{"formula": "Si0.5Ge0.5(100)-p(2×2) buckled dimers + 0.8 O/nm² (adsorbed on the bare surface)", "case": "1.23 nm² surface cell", "xc": "HSE06//r2SCAN+rVV10", "remark": "a rebuilt layer, which a real surface needn't reach; one random arrangement of the alloy; r2SCAN+rVV10 missed its lab check on level shifts", "valence band edge of the top half of the slab, referenced to the vacuum level [eV]": -5.44, "LUMO level of the upper half of the slab relative to vacuum [eV]": -4.41}
{"formula": "Ge(100) 2×1 with both atoms of every dimer bearing one H, and Cl in place of 4.7 H per nm²", "case": "1.28 nm² surface cell", "xc": "r2SCAN+rVV10", "remark": "this method missed its lab check on level shifts", "valence band edge of the top half of the slab, referenced to the vacuum level [eV]": -6.19, "LUMO level of the upper half of the slab relative to vacuum [eV]": -4.81}
{"formula": "pristine rutile GeO2(110) after adsorption of 1.9 HCl/nm²", "case": "1.07 nm² surface cell", "xc": "HSE06//r2SCAN+rVV10", "remark": "sensitive to the slab's thickness", "valence band edge of the top half of the slab, referenced to the vacuum level [eV]": -9.03, "LUMO level of the upper half of the slab relative to vacuum [eV]": -4.78}
{"formula": "fluorinated MgO(111) with a bridging-F density of 13.1 nm⁻² and a HF coverage of 1.1 nm⁻²", "case": "0.92 nm² surface cell", "xc": "r2SCAN+rVV10", "valence band edge of the top half of the slab, referenced to the vacuum level [eV]": -8.93, "LUMO level of the upper half of the slab relative to vacuum [eV]": -2.69}
{"formula": "fluorinated anatase TiO2(101), with 5.2 terminal F and 5.2 bridging F per nm², after adsorbing 3.4 HF per nm²", "case": "1.16 nm² surface cell", "xc": "r2SCAN+rVV10", "remark": "a rebuilt layer, which a real surface needn't reach", "valence band edge of the top half of the slab, referenced to the vacuum level [eV]": -9.44, "LUMO level of the upper half of the slab relative to vacuum [eV]": -6.60}
{"formula": "hydroxylated, reconstructed tetragonal SrTiO3(001) with a SrO termination, twofold Sr-bridging OH and lattice OH, after adsorbing 5.0 HCl per nm²", "case": "1.21 nm² surface cell", "xc": "r2SCAN+rVV10", "remark": "a rebuilt layer, which a real surface needn't reach", "valence band edge of the top half of the slab, referenced to the vacuum level [eV]": -6.28, "LUMO level of the upper half of the slab relative to vacuum [eV]": -3.81}
{"formula": "restructured fluorinated hexagonal La2O3(0001) bearing F, with 3.3 HF nm⁻² adsorbed", "case": "1.20 nm² surface cell", "xc": "HSE06//r2SCAN+rVV10", "remark": "a rebuilt layer, which a real surface needn't reach", "valence band edge of the top half of the slab, referenced to the vacuum level [eV]": -6.61, "LUMO level of the upper half of the slab relative to vacuum [eV]": -0.92}
{"formula": "surface obtained from the bare (111) face of bixbyite-structured Y2O3 by exchanging 4.6 O per nm² for 2 Br apiece", "case": "1.94 nm² surface cell", "xc": "HSE06//r2SCAN+rVV10", "remark": "a rebuilt layer, which a real surface needn't reach", "valence band edge of the top half of the slab, referenced to the vacuum level [eV]": -7.81, "LUMO level of the upper half of the slab relative to vacuum [eV]": -3.08}
{"formula": "β-Si3N4(10-10) (4.5 NH2/nm², 4.5 NH/nm²) after Cl substitution of 1.5 NH2/nm²", "case": "1.32 nm² surface cell", "xc": "HSE06//r2SCAN+rVV10", "valence band edge of the top half of the slab, referenced to the vacuum level [eV]": -5.96, "LUMO level of the upper half of the slab relative to vacuum [eV]": -0.91}
{"formula": "initially bare monoclinic ZrO2 (-111) surface after exchanging 6.8 O nm⁻² for 2 Br apiece", "case": "1.33 nm² surface cell", "xc": "r2SCAN+rVV10", "remark": "a rebuilt layer, which a real surface needn't reach", "valence band edge of the top half of the slab, referenced to the vacuum level [eV]": -7.28, "LUMO level of the upper half of the slab relative to vacuum [eV]": -4.67}
{"formula": "Cl-covered GaN(10-10) at a coverage of 6.1 Cl atoms/nm², starting from the clean surface", "case": "0.99 nm² surface cell", "xc": "r2SCAN+rVV10", "remark": "a rebuilt layer, which a real surface needn't reach", "valence band edge of the top half of the slab, referenced to the vacuum level [eV]": -6.55, "LUMO level of the upper half of the slab relative to vacuum [eV]": -4.99}
{"formula": "H-covered GaAs(110) at a coverage of 4.4 H atoms/nm², starting from the clean surface", "case": "1.35 nm² surface cell", "xc": "HSE06//r2SCAN+rVV10", "remark": "r2SCAN+rVV10 missed its lab check on level shifts", "valence band edge of the top half of the slab, referenced to the vacuum level [eV]": -5.22, "LUMO level of the upper half of the slab relative to vacuum [eV]": -3.40}